[r²SCAN+U] β-iron(II) sulphate: mean combined spin moment of each Fe atom and the polarization it induces = 4 μ_B
[r²SCAN+rVV10] La3AgSnSe7 (space group #173): ratio of bulk modulus to shear modulus = 2.00, longitudinal wave speed c_L = 3.85 km/s, S-wave velocity V_S = 2.11 km/s, Debye velocity = 2.35 km/s, Debye characteristic temperature = 235 K, theoretical minimum κ_L = 0.51 W/(m·K)
[r2SCAN meta-GGA] Sc2Te (space group #71): maximum local spin magnetic moment μ_spin within a sphere = 0.34 μ_B
[r2SCAN meta-GGA] SrCaPb (space group #62): electron density-of-states effective mass = 0.42 mₑ, conduction band effective density of states N_c at 300 K = 6.8e+18 cm⁻³, energy difference between the first and second conduction bands = 0.23 eV, effective mass of holes = 0.43 mₑ, hole density-of-states effective mass = 0.94 mₑ, effective density of states in the valence band at 300 K = 2.3e+19 cm⁻³
[r²SCAN+U] FrZnNiF6 (space group #74): EFG V_zz (Fr) = -6.64 ×10²¹ V/m², (V_xx − V_yy)/V_zz at the Fr site = 0.27, EFG V_zz (Zn) = -4.56 ×10²¹ V/m², (V_xx − V_yy)/V_zz at the Zn site = 0.17, unsigned quadrupole coupling constant (QCC) of Zn = 13.4 MHz, max. NQR freq. (Zn) = 4.01 MHz
[r2SCAN meta-GGA] Ti2CoIr2AuAl2 (space group P-4m2): EFG V_zz (Ti) = -0.54 ×10²¹ V/m², (V_xx − V_yy)/V_zz at the Ti site = 0.20, unsigned quadrupole coupling constant (QCC) of Ti = 3.23 MHz, max. NQR freq. (Ti) = 0.689 MHz, EFG V_zz (Co) = 0.99 ×10²¹ V/m², (V_xx − V_yy)/V_zz at the Co site = 0.00
[r2SCAN meta-GGA] Al4SiO8 (space group #12): electron density-of-states effective mass = 0.42 mₑ, conduction band effective density of states N_c at 300 K = 6.8e+18 cm⁻³, energy difference between the first and second conduction bands = 2.05 eV, effective mass of holes = 5.7 mₑ, hole density-of-states effective mass = 6.8 mₑ, effective density of states in the valence band at 300 K = 4.5e+20 cm⁻³
[r2SCAN meta-GGA] Ca3Cu8Ag (space group #160): bulk modulus = 82 GPa
[r²SCAN+U+rVV10] TlCaMnCl5 (space group C2/c): spacing between the uppermost valence band and the next one of like spin = 0.14 eV
[r2SCAN meta-GGA] AgNb3O8 (space group #14): d_NN(Nb–O) = 1.83 Å, d_NN(Ag–O) = 2.32 Å
[r²SCAN+rVV10 shifted to the HSE06 gap] BaAg2SnSe4 (space group #40): refractive index along the a axis at 589 nm = 3.14, n (E ∥ b, λ = 589 nm) = 2.80, index of refraction for c-polarized light (589 nm) = 3.31
[r²SCAN+rVV10] Ba10As4O3 (space group #139): average volume of barium atoms by Bader partitioning = 28.4 Å³, average volume of arsenic atoms by Bader partitioning = 47.5 Å³, average volume of oxygen atoms by Bader partitioning = 14.8 Å³